CCSD(T)//ωB97X-D3(BJ) run on gaseous BH2(tBu), name: (tert-butyl)borane finished: vertical ionization energy = 10.47 eV
ωB97M-V//ωB97X-D3(BJ) run on gaseous Ru(NMe2), name: (dimethylamido)ruthenium (remark: not checked against measurements; not a one-electron transition, so may not be a spectrum's first strong band) finished: vertical ionization energy = 6.80 eV
B2GP-PLYP-D3(BJ)//ωB97X-D3(BJ) run on gaseous In(MeCp)Me2, name: dimethyl(methylcyclopentadienyl)indium (remark: not checked against measurements) finished: vertical ionization energy = 7.76 eV, adiabatic ionization energy = 7.18 eV, adiabatic electron affinity (the anion is rearranged) = 0.50 eV, anion vertical detachment energy (the anion is rearranged) = 1.38 eV
B2GP-PLYP-D3(BJ)//ωB97X-D3(BJ) run on gaseous Mn(O2CH), name: (formato)manganese (remark: not checked against measurements) finished: vertical ionization energy = 7.49 eV, adiabatic ionization energy = 7.30 eV, vertical electron affinity = 0.74 eV, adiabatic electron affinity = 0.92 eV, anion vertical detachment energy = 1.22 eV
ωB97M-V//ωB97X-D3(BJ) run on gaseous SbO2Cl, name: chlorodioxoantimony (remark: not checked against measurements) finished: vertical ionization energy = 11.41 eV, adiabatic ionization energy = 10.89 eV, vertical electron affinity = 2.04 eV, adiabatic electron affinity = 3.50 eV
CCSD(T)//ωB97X-D3(BJ) run on gaseous RuO(OH)2, name: dihydroxooxoruthenium (remark: not checked against measurements; a ground state's spin is unsure; spin-contaminated) finished: vertical ionization energy = 9.40 eV
r²SCAN-D4//ωB97X-D3(BJ) run on gaseous MoF6, name: molybdenum hexafluoride (remark: not checked against measurements) finished: vertical ionization energy = 14.32 eV, adiabatic ionization energy = 13.54 eV, vertical electron affinity = 2.95 eV, adiabatic electron affinity = 3.59 eV, anion vertical detachment energy = 3.84 eV
CCSD(T)//ωB97X-D3(BJ) run on gaseous Hf(SiH3)Cl3, name: trichloro(silyl)hafnium (remark: not checked against measurements) finished: vertical ionization energy = 9.73 eV, adiabatic ionization energy = 9.00 eV, vertical electron affinity = 0.93 eV, adiabatic electron affinity = 1.32 eV, anion vertical detachment energy = 1.94 eV